Computed values

Q: What does optB88-vdW//rev-vdW-DF2 give for the reaction CHCHCHCC* → CHCHCH* + C2* on Si-terminated CoSi2(111) precovered with 16.1 Si per nm² (1.12 nm² cell) (remark: the same calculation in rev-vdW-DF2 missed its lab check on clean surfaces' barriers; the surface itself rearranges)?
A: The activation energy (Ea) relative to the adsorbed reactant state is 1.58 eV and the change in transition-state energy from the clean surface, with both energies relative to the gas is 1.00 eV.

Task: estimate the RPBE ΔSCF on r2SCAN+rVV10 geometries result for a surface Ta atom (bonded to 5 N and H, and to C of the adsorbate; 0.7 Å below the adsorbate-free surface's top heavy atom) beside intact adsorbed SiMe3(NHSiMe3) on clean, distorted cubic TaN(100) surface (adsorbate coverage of 0.65 per nm²) (remark: its lab check passed, but had no case like this; the thin slab distorts; the surface is metastable, as it has a lower form; the slab is probably too thin, so it may be 0.4 eV off; at best metastable, as a reacted form is lower).
Answer: ΔEB(Ta 4f7/2) relative to the substrate line -0.18 eV

Q: What does r2SCAN-D4/SMD//B3LYP-D4 with no outer waters give for the formation of [WOF6]²⁻ from [WOF5(OH)]²⁻ and HF in aqueous solution with release of H2O (remark: not checked against measurements, and ωB97M-V/SMD's mean absolute error on binding constants is 8.1 log units)?
A: The logarithm of the equilibrium constant (log_10 K) at 25 °C is 7.8.

Q: What does ωB97X-D3(BJ) give for gaseous Ti(NH2)2(NMe2)⁺ (singlet, cation of: diamido(dimethylamido)titanium)?
A: The shortest Ti–N bond length (central atom to ligand) is 1.812 angstrom, the center-to-ligand d_max(Ti–N) is 1.845 angstrom, the smallest angle between two Ti–N bonds at the same Ti atom is 118 degrees and the ∠(N–Ti–N)_max is 121 degrees.

Task: estimate the r2SCAN + transition-state theory with a kT/h prefactor result for an O vacancy near the interface of amorphous ZrO2 on amorphous Al2O3 (1.8 Å into the amorphous ZrO2 from interface 1, total charge +1, reaction: H in the O vacancy → the vacancy + H on a nearby anion) (remark: one path at one site in one model; an end point may not be fully relaxed; not checked against measurements).
Answer: log10(kf/s⁻¹) with zero-point energy correction at 125 °C -26.7 and log10(kf/s⁻¹) with zero-point energy correction at 400 °C -10.3

Task: estimate the DFT (r2SCAN) result for a Ga atom (bonded to 4 O; 3.84 Å from the defect) at an O vacancy (charge 0; the missing O was bonded to 1 Ga and 3 Zn; nearest metals Zn at 1.3 Å, Zn at 1.6 Å, Zn at 1.8 Å, Ga at 2.3 Å and Zn at 3.3 Å) in amorphous Ga-Zn-O with Ga:Zn = 1:5 (remark: such values missed their lab check; a learned potential made the glass; the sign means little, as η is near 1).
Answer: ⁷¹Ga C_Q -4.5 MHz and quadrupolar asymmetry 0.92

Q: What does DFT (PBEsol) give for In-substituted SrTiO3 perovskite (2 In replacing Ti, 1 O vacancy, 8-f.u. cell) (lowest-energy configuration found, zero stress, space group P1, pseudocubic axes with a ≤ b ≤ c) (remark: the same calculation in r2SCAN+rVV10 missed its lab check; the cell is polar, so this may be a frozen ferroelectric's response; omits the quantum motion that keeps real SrTiO3 non-polar)?
A: The wavenumber of the soft transverse optical phonon polarised along a is 76 1/cm, the soft-mode frequency along the b axis is 40 1/cm, the soft-mode frequency along the c axis is 40 1/cm, the soft-mode fraction of the ionic dielectric constant along a is 0.19, the Δε_soft/ε_ion along b is 0.25 and the soft-mode share of the c-axis lattice permittivity is 0.16.

Q: What does a mean-field microkinetic model on RPBE//rev-vdW-DF2 (worse than guessing on published processes) give for thermal ALD of NbSi2 on Si-terminated NbSi2(10-12) from Nb(CH3)3Cl2, then SiH2I2 (doses: 10 Pa for 2 s then 100 Pa for 10 s, with 5 s purges) (remark: this model missed its lab check; the model has no sink for the precursor's carbon, so any that stays limits growth; some by-products' volatility is assumed; saturation is unsure, as dense layers rebuild the surface; no growth of NbSi2; that may be false, as this functional puts deposition too far uphill)?
A: The net Nb growth per cycle at 100 °C is 0.00 atoms/nm², the net Si growth per cycle at 100 °C is 0.00 atoms/nm², the net Nb growth per cycle at 200 °C is -0.024 atoms/nm², the net Si growth per cycle at 200 °C is -0.048 atoms/nm², the net Nb growth per cycle at 300 °C is 0.00 atoms/nm² and the net Si growth per cycle at 300 °C is 0.00 atoms/nm².